When BaScGa (P4/nmm) is calculated with DFT-PBEsol (remark: without LO-TO splitting), the highest Γ-point phonon frequency is 202 cm^-1.

We ran CHGNet 0.3.0 (machine-learned potential) on SrNiSi (strontium nickel silicide) (P4/nmm, no. 129) (+1% (001) biaxial strain) (remark: doubtful: it relaxed to a cell whose proportions differ from the given one's by over 8%; without LO-TO splitting) and found that its highest Γ-point phonon frequency is 260 cm^-1.

We ran DFT-PBEsol on RbLi2SbBr6 (R-3) (+0.8% biaxial strain in the (0001) plane) (remark: without LO-TO splitting) and found that its highest Γ-point phonon frequency is 264 cm^-1.

When GeSSe (P3m1, no. 156) is calculated with rVV10 (remark: without LO-TO splitting), the highest Γ-point phonon frequency is 350 cm^-1.